Computed values

Task: estimate the r2SCAN-D4//ωB97X-D3(BJ) result for the gas-phase dissociative electron attachment e⁻ + Ti(iPr)(OMe)3 → Ti(iPr)(OMe)2 + OCH3⁻ (remark: not checked against measurements).
Answer: minimum energy thermochemically required for the reaction at 0 K 3.10 eV

Q: What does r2SCAN on r2SCAN+rVV10 geometries give for a free-standing (001) film of 6 cation layers cut from tetragonal (P42/nmc) ZrO2 (indexed on a 3.6 × 3.6 × 5.2 Å cell, with 1 H2O taken up on each face per 26 Å² cell) (remark: not checked against measurements; the film left that phase as it relaxed, and what it became depends on the search)?
A: The surface excess energy per unit area relative to the parent crystal and gaseous H2O at 0 K, averaged over both sides is 0.261 J m⁻² and the formation energy relative to monoclinic P21/c bulk and gas-phase H2O at 0 K is 150.0 meV per cation.

Q: What does B2GP-PLYP-D3(BJ)//ωB97X-D3(BJ) give for the gas-phase ion-pair formation e⁻ + BCl2(StBu) → BCl2⁻ + StBu⁺ (rearranged) + e⁻ (remark: not checked against measurements)?
A: The minimum energy thermochemically required for the reaction at 0 K is 9.50 eV.

Q: What does scalar-relativistic LDA give for an isolated system of one neutral krypton atom and one neutral iridium atom (lowest electronic state found, relative to the separate atoms) (remark: not checked against measurements; lacks spin-orbit coupling, which matters here)?
A: The interatomic potential energy U(r) at r = 1.1 Å is 139.0 eV, the interatomic potential energy U(r) at r = 1.2 Å is 87.40 eV, the interatomic potential energy U(r) at r = 1.3 Å is 55.14 eV, the interatomic potential energy U(r) at r = 1.4 Å is 34.66 eV, the interatomic potential energy U(r) at r = 1.5 Å is 21.54 eV and the interatomic potential energy U(r) at r = 1.6 Å is 13.13 eV.

Task: estimate the DFT-HSE06 result for interstitial H in amorphous In-Ga-Zn oxide (In:Ga:Zn = 1:3:6) (mean over 4 sites with 1 In + 1 Zn around the site, Fermi level at the conduction band minimum, against ½H2) (remark: a learned potential made the glass; not checked against measurements).
Answer: q = -1 formation energy (hydride-only data for q = -1) 0.56 eV

Q: What does r2SCAN+rVV10 give for oxygen-doped wurtzite AlN (12.5% of the anion sites) with 4.17% compensating cation vacancies (stress-free, Al46N42O6 cell, lowest unconstrained path found for polarization reversal in 48 formula units) (remark: not checked against measurements)?
A: The ferroelectric switching energy barrier is 79.7 meV per formula unit.

Q: What does rev-vdW-DF2//r2SCAN+rVV10 give for the reaction HCl(g) → Cl(surface) + 1/2 H2(g) on Si(100)-p(2×2) + 13.5 Cl/nm², adsorbed on the bare buckled-dimer surface (1.18 nm² cell) (remark: r2SCAN+rVV10 missed its lab check on metals; a rebuilt layer, which a real surface needn't reach)?
A: The mean energy of reaction for building up this coverage from zero is -1.17 eV.

Q: What does r2SCAN ΔSCF on r2SCAN+rVV10 geometries give for an N atom (bonded to 2 C and Hf; accepting an H bond from O) of intact adsorbed Hf(NMe2)4 on amorphous HfO2 with 6.7 OH per nm² (coverage 0.84 per nm²) (remark: not checked against measurements; one small patch, and a learned potential made the glass; at best metastable, as a reacted form is lower; a bond of the surface opens)?
A: The N 1s XPS chemical shift vs. N bonded to 2 C and one Hf in gaseous tetrakis(dimethylamido)hafnium is -0.28 eV, the initial-state N 1s CLS vs N bonded to 2 C and Hf in Hf(NMe2)4(g) is 0.60 eV and the final-state contribution to the N 1s binding energy shift relative to N bonded to 2 C and Hf in gas-phase Hf(NMe2)4 is -0.88 eV.

Task: estimate the CCSD(T)//ωB97X-D3(BJ) result for the H⁻ + InI2⁺ ion-pair channel of gas-phase InHI2 under electron impact (remark: not checked against measurements).
Answer: minimum energy thermochemically required for the reaction at 0 K 9.34 eV

Q: What does r2SCAN-D4//ωB97X-D3(BJ) give for the H⁻ + MoF⁺ ion-pair channel of gas-phase MoHF under electron impact (remark: not checked against measurements)?
A: The minimum energy thermochemically required for the reaction at 0 K is 10.11 eV.

Q: What does ωB97M-V//ωB97X-D3(BJ) give for gas-phase negative ion formation via e⁻ + ReOF3 → ReF3⁻ + O (remark: not checked against measurements)?
A: The minimum energy thermochemically required for the reaction at 0 K is 4.10 eV.

Q: What does DFT-r2SCAN give for the polar Pca2₁ phase of HfO2 with 6.25 cat.% Al and compensating vacancies on 1.56% of O sites ((001) film at 0% biaxial strain, one quasi-random Hf30Al2O63 cell, lowest unconstrained path found for polarization reversal in 32 formula units) (remark: not checked against measurements)?
A: The ferroelectric switching energy barrier is 26.0 meV per formula unit.

Task: estimate the ωB97M-V//ωB97X-D3(BJ) result for gaseous HfI(NMe2) (name: (dimethylamido)iodohafnium) (remark: not checked against measurements).
Answer: IP_vert 6.82 eV, adiabatic IE 6.57 eV and adiabatic electron affinity Eea 0.77 eV

Q: What does HISS + transition-state theory with r2SCAN prefactors give for interstitial H in amorphous In2O3 (180-atom sample no. 4) (remark: a learned potential made the glass; the activation energy is too high, to judge by measurements)?
A: The Arrhenius activation energy of the defect diffusivity (q = +1, 100–400 °C) is 1.37 eV and the log10 D0 (cm²/s), q = +1, 100–400 °C is -1.2.

Q: What does PBEsol ΔSCF on r2SCAN+rVV10 geometries give for a surface N atom (bonded to H and Si, and to Si of the adsorbate; donating an H bond to N; level with the adsorbate-free surface's top heavy atom) beside the adsorbed product of the step N-H* + Si(nPr)Cl3 → N-Si(nPr)Cl2* + HCl on (0001) surface of β-Si3N4 with NH2 and NH coverages of 6.0 and 6.0 nm⁻² (coverage 0.67 per nm²) (remark: its lab check passed, but had no case like this; the product may have lower forms)?
A: The N 1s XPS binding energy referred to the vacuum level of the surface before adsorption and calibrated to a single measured peak is 401.60 eV and the N 1s CLS relative to the substrate component is 1.05 eV.

Q: What does HSE06 on r2SCAN geometries give for an O atom (bonded to 1 In and 2 Ga; 3.69 Å from the defect) at an O vacancy holding two H (charge 0; as two H on metals; the missing O was bonded to 4 Ga; nearest metals Ga at 1.6 Å, Ga at 2.1 Å, Ga at 2.3 Å, Ga at 2.3 Å and Ga at 3.2 Å) in amorphous oxide of In and Ga in the atomic ratio 1:2 (remark: such values missed their lab check; a learned potential made the glass)?
A: The ¹⁷O QCC (C_Q) is 4.94 MHz.

Q: What does ωB97M-V//ωB97X-D3(BJ) give for the gas-phase dissociation CuCl(thf)⁺ → Cu(thf) + Cl⁺ (thf: tetrahydrofuran) (remark: not checked against measurements; the double hybrid and the other functionals disagree)?
A: The D(0 K) is 9.41 eV.

Q: What does rev-vdW-DF2 give for orthorhombic SiP (space group Cmc2_1)?
A: The maximum phonon frequency without non-analytical term correction (NAC) is 532 cm⁻¹, the phonon zero-point energy is 0.058 eV per atom and the vibrational entropy S_vib(298 K), per mol f.u. is 42.0 J/(mol K).

Q: What does scalar-relativistic Hartree-Fock give for an isolated system of one neutral barium atom and one neutral lutetium atom (lowest electronic state found, head-on collision, by centre-of-mass energy) (remark: not checked against measurements)?
A: The closest-approach distance at 1000 eV is 0.748 Å and the closest-approach distance at 3000 eV is 0.551 Å.

Q: What does scalar-relativistic r2SCAN give for an isolated system of one neutral niobium atom and one neutral mercury atom (lowest electronic state found, the interaction energy over the bare nuclei's repulsion) (remark: not checked against measurements)?
A: The interatomic screening function at 0.35 Å separation is 0.0813, the interatomic screening function at 0.4 Å separation is 0.0640, the interatomic screening function at 0.45 Å separation is 0.0503, the interatomic screening function at 0.5 Å separation is 0.0398, the interatomic screening function at 0.6 Å separation is 0.0261 and the interatomic screening function at 0.7 Å separation is 0.0178.

Task: estimate the LAK on r2SCAN geometries result for an H atom (neighbours Ga at 1.65 Å (which has 4 O), Ga at 1.93 Å (4 O); nearest O at 2.42 and 2.64 Å) at an O vacancy holding one H (charge +1; as H on metal; the missing O was bonded to 3 Ga; nearest metals Ga at 1.8 Å, Ga at 2.0 Å, Ga at 2.9 Å, Ga at 3.0 Å and Ga at 3.4 Å) in amorphous Ga2O3 (remark: such values missed their lab check, which had only other elements; a learned potential made the glass).
Answer: NQCC C_Q for ²H 0.053 MHz and quadrupole asymmetry parameter η 0.56

Task: estimate the LAK on r2SCAN geometries result for a Zn atom (bonded to 5 O at 1.97 to 2.20 Å) in In-Ga-Zn oxide (amorphous, 1:1:4 metal atomic ratio) (defect-free, quenched sample 1) (remark: such values missed their lab check; a learned potential made the glass).
Answer: zinc-67 quadrupolar coupling C_Q 6.1 MHz

Q: What does r2SCAN+rVV10 on r2SCAN geometries give for an extra Cu atom in amorphous Ta2O5 (Fermi level at mid-gap) (remark: not checked against measurements; a learned potential made the glass)?
A: The lowest-energy charge state is 2 e.

Q: What does r2SCAN ΔSCF on r2SCAN+rVV10 geometries give for a surface O atom (bonded to Si, and to Si of the adsorbate; level with the adsorbate-free surface's top heavy atom) beside the adsorbed product of the step O-Si(SiCl3)Cl2* + NH3 → O-Si(SiCl3)Cl(NH2)* + HCl (earlier: Si2Cl6 binds at O-H and loses Cl as HCl; SiCl3 = trichlorosilyl) on low-cristobalite SiO2 (101) facet terminated by single silanols at 4.9/nm² (coverage 0.61 per nm²) (remark: its lab check passed, but had no case like this; the product may have lower forms)?
A: The O 1s XPS binding energy referred to the vacuum level of the surface before adsorption and calibrated to a single measured peak is 538.09 eV, the O 1s CLS relative to the substrate component is 0.11 eV, the O 1s CLS in the initial-state approximation, relative to the substrate peak is 0.28 eV and the final-state contribution to the O 1s core-level shift relative to the substrate peak is -0.17 eV.

Task: estimate the LAK on r2SCAN geometries result for an O atom (bonded to 3 In and 1 Ga; to 2 In and 1 Ga without the defect; 3.63 Å from the defect) at an O vacancy holding one H (charge -1; as H on metal; the missing O was bonded to 2 In and 1 Ga; nearest metals Zn at 1.5 Å, In at 1.9 Å, Zn at 2.1 Å, Zn at 2.6 Å and Ga at 3.0 Å) in amorphous InGaZnO4 quenched at 270 K/ps (remark: such values missed their lab check; a learned potential made the glass; metals trap two of the electrons, and in HSE06 such forms are almost never as stable as charge +1; includes a lasting rearrangement of the glass).
Answer: ¹⁷O QCC (C_Q) 4.03 MHz

Task: estimate the DFT-PBEsol result for rock salt ZnO with uncompensated vacancies on 2.08% of the O sites (stress-free, Zn48O47 cell) (remark: not checked against measurements).
Answer: cell length a 4.263 Å

Task: estimate the PBEsol ΔSCF on r2SCAN+rVV10 geometries result for a surface Ru atom (bonded to H, 6 Al and 4 Ru; 0.1 Å above the adsorbate-free surface's top heavy atom) beside reacted SiH2(NMe2)2 (split into C4H12N2Si (on Al and Ru) and 2 × H (on Ru)) on clean RuAl(110) (coverage 1.00 per nm²) (remark: its lab check passed, but had no case like this; its calibration, in a metal, may not carry over; other products may be lower).
Answer: EB(Ru 3d5/2) (EF = 0, calibrated to one experimental line) 278.61 eV

Task: estimate the DD-PBE0 on r2SCAN+rVV10 geometries result for rutile TiO2 with 1 Al_Ti and 1 Li_i per 8-f.u. cell (lowest arrangement found, stress-free, space group P1) (remark: not checked against measurements).
Answer: calculated energy gap 3.51 eV

Task: estimate the DFT-HSE06 result for tetragonal (P42/nmc) Hf0.5Zr0.5O2 with Ba on 9.38% of the cation sites and compensating vacancies on 4.69% of the O sites (stress-free, one quasi-random Zr15Hf14Ba3O61 cell) (remark: not checked against measurements; the tetragonal cell is distorted, and is tetragonal only on average).
Answer: calculated energy gap (counting any defect levels) 5.55 eV

Q: What does PBE0-D3(BJ) on r2SCAN+rVV10 geometries give for one CO2 molecule in Si28B24N54C8H10 model of amorphous SiBCN with 8 at.% hydrogen (at one cell's lowest site, centred 2.62 Å from the nearest atom of the undisturbed glass, closest contact O to H 2.07 Å) (remark: not checked against measurements; the glass is a bond-switching model; for the intact gas, which may also react with the glass)?
A: The insertion energy (from the gas phase, negative when bound) is -0.28 eV.

Q: What does HISS give for two H at a single O vacancy site in amorphous In Zn oxide with In and Zn in the atomic ratio 2:1 (mean over sites) (remark: a learned potential made the glass; not checked against measurements)?
A: The ΔEr per H, empty vacancy (charge 0) + H2(g) → filled vacancy (charge 0), Fermi level at the conduction-band minimum, negative = exothermic is 0.07 eV and the ΔEr per H, empty vacancy (charge +2) + H2(g) → filled vacancy (charge 0), Fermi level at the conduction-band minimum, negative = exothermic is 0.25 eV.

Q: What does harmonic transition-state theory on r2SCAN+rVV10//rev-vdW-DF2 give for the surface reaction NH2* + O* → NH* + OH* on the Al-terminated (001) surface of θ-CuAl2 (remark: the same calculation in rev-vdW-DF2 missed its lab check on barriers; the saddle has no imaginary mode on a rigid slab)?
A: The log10 of the forward rate coefficient in s⁻¹ per surface site at 200 °C, for unit coverages of the reactants is -3.5, the log10 of the forward rate coefficient in s⁻¹ per surface site at 300 °C, for unit coverages of the reactants is -0.6, the log10 of the forward rate coefficient in s⁻¹ per surface site at 400 °C, for unit coverages of the reactants is 1.4 and the log10 of the site-normalized backward rate constant in s⁻¹ at unit coverages, 300 °C is 3.6.